Simulation summary

| Compound | Space group | System | Theory | Density of states within about 0.2 eV of the Fermi energy [states/eV per atom] |
|---|---|---|---|---|
| (001) YRu4P2 surface | No. 136 | t_film = 7.5 Å | PBEsol | 1.073 |